Q: What does GGA-PBEsol give for the VTiO₄ (110) surface (C222₁) (9.2-Å-thick slab)?
A: The density of states within about 0.2 eV of the Fermi level is 0.329 states/eV per atom, the spin polarisation near the Fermi level is 77.09 % and the largest spin moment on one atom is 1.088 μB.